Computed values

hexagonal TaFeB₄ (P6/mmm) by r²SCAN+SOC => magnetocrystalline anisotropy energy 0.13 meV per magnetic atom
trigonal Sr₃Fe₂ScO₉ (P3̄m1) by r2SCAN => TC 255 K, stiffness constant D in the magnon dispersion E = Dq² 316 meV Å², exchange stiffness constant 5.0 pJ/m
monoclinic Co₂Al₉ (101) deposited on trigonal Ge₂Sb₂Te₅ (0001) by r²SCAN+rVV10 (remark: this method failed a lab check: work of separation) => work per unit area to separate the interface into two free surfaces 0.84 J/m2
rhombohedral Li₈AuIn₂ (R3̄m), gold-197 Mössbauer spectra by r2SCAN => quadrupole splitting ΔEQ of Au 1.17 mm/s, electric field gradient (EFG) Vzz at gold nuclei 11.0 ×10²¹ V/m², EFG asymmetry parameter η at the Au site 0.00
monoclinic Mg₂Ge₂As₃P (C2) by r2SCAN => Mg RMS displacement per axis at 0 K 0.061 angstrom, Ge RMS displacement per axis at 0 K 0.042 angstrom, As RMS displacement per axis at 0 K 0.043 angstrom, P RMS displacement per axis at 0 K 0.051 angstrom
TbCu3Fe4O12 (Im-3), at 600 K by r²SCAN+U => 50% thermal conductivity accumulation frequency at 100 nm grain size 115 cm^-1, 90% thermal conductivity accumulation frequency at 100 nm grain size 496 cm^-1
orthorhombic TiCoSn (Pnma) by r2SCAN => AFM ordering temperature (TN) 189 K, mean-field critical temperature 300 K, Weiss constant θ 222 K, maximum magnon propagation speed 22 km s⁻¹, lowest spin-wave speed c_min 18 km s⁻¹
ScFeRhSi2 (I-4m2) by r²SCAN+SOC => orbital moment μL of Sc for b-axis magnetisation -0.003 μ_B, orbital moment μL of Fe for b-axis magnetisation 0.054 μ_B, orbital moment per Sc atom for M ∥ [1 0 −0.08] -0.003 μ_B, orbital moment per Fe atom for M ∥ [1 0 −0.08] 0.052 μ_B